Calculated properties

When orthorhombic ordered SrZr<sub>0.5</sub>Ti<sub>0.5</sub>O<sub>3</sub> (space group Amm2) is calculated with DFT-r2SCAN (remark: doubtful: it includes the strain energy of another functional's geometry), the E<sub>f</sub> is -3.53 eV/atom.